With r²SCAN+U, we obtain for FeSc2SnO6 [P1] a 1D u_rms(Fe) at 298 K of 0.075 angstrom, a 1D u_rms(Sc) at 298 K of 0.068 angstrom, a 1D u_rms(Sn) at 298 K of 0.060 angstrom and a 1D u_rms(O) at 298 K of 0.075 angstrom.

With DFT-r2SCAN, we obtain for AlTiZr₂ [Fm3̄m, no. 225] a 1D u_rms(Zr) at 298 K of 0.082 angstrom, a 1D u_rms(Ti) at 298 K of 0.096 angstrom and a 1D u_rms(Al) at 298 K of 0.096 angstrom.

With DFT-r2SCAN, we obtain for post-perovskite sodium zinc fluoride [Cmcm, no. 63] a 1D u_rms(Na) at 298 K of 0.125 angstrom, a 1D u_rms(Zn) at 298 K of 0.089 angstrom and a 1D u_rms(F) at 298 K of 0.104 angstrom.

With DFT-r2SCAN, we obtain for manganese [I4̄3m, no. 217] a 1D u_rms(Mn) at 298 K of 0.090 angstrom.

With DFT-r2SCAN, we obtain for LaMn2SiN [Cmcm] a 1D u_rms(La) at 298 K of 0.069 angstrom, a 1D u_rms(Mn) at 298 K of 0.071 angstrom, a 1D u_rms(Si) at 298 K of 0.074 angstrom and a 1D u_rms(N) at 298 K of 0.081 angstrom.

Calculations on tetragonal lanthanum vanadate with DFT-r2SCAN yield a 1D u_rms(La) at 298 K of 0.079 angstrom, a 1D u_rms(V) at 298 K of 0.078 angstrom and a 1D u_rms(O) at 298 K of 0.107 angstrom.

With DFT-r2SCAN, we obtain for Si₃C [P4̄m2, no. 115] a 1D u_rms(Si) at 298 K of 0.068 angstrom and a 1D u_rms(C) at 298 K of 0.069 angstrom.

With DFT-r2SCAN, we obtain for ULi₄O₅ [I4/m, no. 87] a 1D u_rms(Li) at 298 K of 0.128 angstrom, a 1D u_rms(U) at 298 K of 0.059 angstrom and a 1D u_rms(O) at 298 K of 0.092 angstrom.

With r²SCAN+U, we obtain for MoCrSiO₆ [P4₂nm, no. 102] a 1D u_rms(Cr) at 298 K of 0.050 angstrom, a 1D u_rms(Mo) at 298 K of 0.047 angstrom, a 1D u_rms(Si) at 298 K of 0.053 angstrom and a 1D u_rms(O) at 298 K of 0.062 angstrom.

With DFT-r2SCAN, we obtain for Zn₁₂Sm [I4/mmm, no. 139] a 1D u_rms(Sm) at 298 K of 0.072 angstrom and a 1D u_rms(Zn) at 298 K of 0.103 angstrom.

Calculations on Fe₈CoZn₃O₁₆ [P4̄m2, no. 115] with r²SCAN+U yield a 1D u_rms(Zn) at 298 K of 0.073 angstrom, a 1D u_rms(Co) at 298 K of 0.069 angstrom, a 1D u_rms(Fe) at 298 K of 0.068 angstrom and a 1D u_rms(O) at 298 K of 0.071 angstrom.

With DFT-r2SCAN, we obtain for AlScCaSiO₆ [P2₁/c, no. 14] a 1D u_rms(Ca) at 298 K of 0.086 angstrom, a 1D u_rms(Sc) at 298 K of 0.065 angstrom, a 1D u_rms(Al) at 298 K of 0.065 angstrom, a 1D u_rms(Si) at 298 K of 0.062 angstrom and a 1D u_rms(O) at 298 K of 0.079 angstrom.